DFT results

* Ti₂CSi MAX phase, Sn(Si) center, 1 in 8: r²SCAN substitutional energy 0.5 eV
* Co2Al5 in P63/mmc, Zn substituting for Co (6-fold site), 1 in 8: r²SCAN substitutional energy 2.4 eV
* Co₄Mg₃Si₄ in I4̄3m, Cd(Mg) center, 1 in 12: LDA (remark: doubtful: it includes the strain energy of another functional's geometry) substitutional energy 0.6 eV
* Hf₈C₃N₂ in C2/m, B(C) center (site 2 of 2), 1 in 6: r²SCAN substitutional energy 1.0 eV
* Rh₂SrB₂ in Fddd, Ba(Sr) center, 1 in 8: PBEsol substitutional energy 0.6 eV
* CuPtLa₂Ge₄ in C2, Zr(La) center (next to 4 Cu, 10 Ge and 1 Pt), 1 in 8: SOGGA (remark: doubtful: it includes the strain energy of another functional's geometry) substitutional energy 2.0 eV
* Al₅InSc₆ in C2/m, Cd(Al) center (site 3 of 3), 1 in 10: LDA (remark: doubtful: it includes the strain energy of another functional's geometry) substitutional energy 0.2 eV
* RuPdGeSi in Pmn21, Zn substituting for Si, 1 in 8: HSE06 (remark: doubtful: it includes the strain energy of another functional's geometry) substitutional energy 1.8 eV
* Zn₄CdS₄Se in I4̄m2, Br(Se) center, 1 in 5: PET-MAD-S 1.6 (machine-learned potential) substitutional energy 0.3 eV
* Sn₃Ge₃Si₂ in Pm, In(Sn) center (next to 1 Ge, 1 Si and 2 Sn), 1 in 12: PET-MAD-S 1.6 (machine-learned potential) substitutional energy 0.2 eV
* gamma2-Mn5Al8 in R3m, Cr substituting for Al (next to 9 Al and 3 Mn), 1 in 16: r²SCAN (remark: doubtful: the cells may be in different spin or electronic states, so their differences needn't come from the stated change) substitutional energy -1.1 eV
* Zr₂YN₃ in I4/mmm, O(N) center (next to 1 Y and 5 Zr), 1 in 15: LDA (remark: doubtful: it includes the strain energy of another functional's geometry) substitutional energy -1.6 eV
* BiGa₂Au₉ in P6/mmm, Zn(Ga) center, 1 in 6: HSE06 (remark: doubtful: it relaxed to a cell whose proportions differ from the given one's by over 8%) substitutional energy -0.1 eV
* CuMg₅O₆ in C2/m, Au(Cu) center, 1 in 4: r2SCAN+rVV10 substitutional energy 3.1 eV
* alpha-PbO2-type GeO2 in Pbcn, Se substituting for Ge, 1 in 8: PBEsol substitutional energy 4.3 eV
* Ta₂TiHfGe₂ in I4mm, Nb(Ta) center, 1 in 10: HSE06 substitutional energy -0.2 eV